We ran r2SCAN on In2PdRh (P4/mmm) and found that its shear modulus G is 32.3 GPa, its Young's modulus is 90.6 GPa, its Poisson's ratio σ is 0.40, its crystallographic density D_x is 10.7 g/cm^3, its modulus of hydrostatic compression is 151 GPa and its universal elastic anisotropy index is 6.1.
When Ca4Bi3 (I-43d) is calculated with r²SCAN+rVV10, the R at λ = 450 nm is 42 %, the R at λ = 550 nm is 37 %, the R at λ = 633 nm is 29 % and the R at λ = 650 nm is 27 %.